DFT results

crystal	case	functional	remark	E(+2/+1) - E_VBM [eV]	dε(+2/+1)/dP, referenced to the VBM [meV/GPa]	d(EC − ET)/dp, +2/+1 level [meV/GPa]
c-indium oxide	Br dopant on an O site, lowest-energy configuration for each charge state	DD-r2SCAN	not checked against measurements	0.82	-10	45